According to DFT-PBEsol, LaFe<sub>2</sub>PN (space group No. 63) has a θ<sub>D</sub> from elastic constants of 514.8 K. At the DFT (r2SCAN) level, Cs<sub>3</sub>Al<sub>2</sub>GaBi<sub>3</sub>H<sub>3</sub> (space group No. 146) shows a θ<sub>D</sub> from elastic constants of 177.8 K.